At the PBEsol with the coupling to phonons level, half-Heusler MgPtSb (F-43m, No. 216) shows a Sommerfeld coefficient γ of 4.15 mJ/(mol K²).
According to PBEsol with the coupling to phonons, cubic La-Bi compound La3Bi (Pm-3m, No. 221) has a Sommerfeld coefficient γ of 21.11 mJ/(mol K²).
At the PBEsol with the coupling to phonons level, rhombohedral Y2PI2 (R-3m, No. 166) shows a Sommerfeld coefficient γ of 3.89 mJ/(mol K²).
At the PBEsol with the coupling to phonons level, rhombohedral Ti3N2H (R3m, No. 160) shows a Sommerfeld coefficient γ of 7.92 mJ/(mol K²).
At the PBEsol with the coupling to phonons level, hexagonal SrTaN2 (strontium tantalum nitride) (P63/mmc, No. 194) shows a Sommerfeld coefficient γ of 5.72 mJ/(mol K²).
At the PBEsol with the coupling to phonons level, Ca2ZnGa2Si (P-6m2) shows a Sommerfeld coefficient γ of 5.76 mJ/(mol K²).
According to PBEsol with the coupling to phonons, tetragonal Th-Pt compound ThPt2 (I4/mmm, No. 139) has a Sommerfeld coefficient γ of 2.50 mJ/(mol K²).
According to PBEsol with the coupling to phonons, orthorhombic Li2RhH3 (lithium rhodium hydride) (Immm, No. 71) has a Sommerfeld coefficient γ of 2.58 mJ/(mol K²).
According to PBEsol with the coupling to phonons, tetragonal SrIrGe3 (strontium iridium germanide) (I4mm, No. 107) has a Sommerfeld coefficient γ of 5.11 mJ/(mol K²).
According to PBEsol with the coupling to phonons, rhombohedral Ti2TaN (titanium tantalum nitride) (R-3m, No. 166) has a Sommerfeld coefficient γ of 10.74 mJ/(mol K²).
At the PBEsol with the coupling to phonons level, cubic Li-Rh-Ga compound Li2RhGa (F-43m, No. 216) shows a Sommerfeld coefficient γ of 3.89 mJ/(mol K²).
At the PBEsol with the coupling to phonons level, hexagonal Pd2As (palladium arsenide) (P-62m, No. 189) shows a Sommerfeld coefficient γ of 8.44 mJ/(mol K²).
According to PBEsol with the coupling to phonons, cubic BaPdSi (barium palladium silicide) (P213, No. 198) has a Sommerfeld coefficient γ of 1.91 mJ/(mol K²).
According to PBEsol with the coupling to phonons, NaSrBe2Ge2 (P63/mmc) has a Sommerfeld coefficient γ of 9.79 mJ/(mol K²).
According to PBEsol with the coupling to phonons, cubic Li-Ti-Mo compound LiTi2Mo (Fm-3m, No. 225) has a Sommerfeld coefficient γ of 9.91 mJ/(mol K²).
According to PBEsol with the coupling to phonons, orthorhombic La-Th compound LaTh2 (Immm, No. 71) has a Sommerfeld coefficient γ of 18.57 mJ/(mol K²).